DFT results

Compound  Symmetry  Functional  Result  experiment
Au1 Fe1 Ni2  No. 2  r2SCAN  atomic volume 13 A^3/atom  -
O5 Sc2 Sn2  No. 7  r2SCAN+rVV10  ρ 5.13 g cm⁻³; formation energy with respect to competing phases 85 meV per atom; E_coh 6.03 eV atom⁻¹  -
NiPd2O5  P-1  r2SCAN+U  atomic volume 10 A^3/atom  -
Cr1 O7 Si1 Te1  No. 14  r2SCAN+rVV10  enthalpy of formation -1.9 eV atom⁻¹  -
K2Ba2GaGe2  Pm  r2SCAN  enthalpy of formation -0.5 eV atom⁻¹  -
Ni1 O6 Os2  No. 146  r2SCAN+U  atomic volume 11 A^3/atom  -
Ba2 Co1 Cu1 N2  No. 13  r2SCAN  enthalpy of formation -0.5 eV atom⁻¹  -
Co1 Rh1 Te6 Zr1  No. 6  r2SCAN+rVV10  atomic volume 25 A^3/atom  -
body-centered tetragonal niobium dioxide  No. 88  HSE06  calculated E_g (direct) 1.60 eV; ρ 5.94 g cm⁻³; formation energy with respect to competing phases -11 meV per atom  density 5.9 g/cm³ (X-ray)
AgCuMn2Cr2O8  Imm2  r2SCAN+U  incompressibility 170 GPa  -
BaCu2S2  I41/amd  r2SCANh  enthalpy of formation -1.2 eV atom⁻¹  -
La2 Pu1 Th2  No. 139  r2SCAN+rVV10  ρ 10.38 g cm⁻³; E_coh 4.98 eV atom⁻¹; D(E_F) 1.071 per eV per atom  -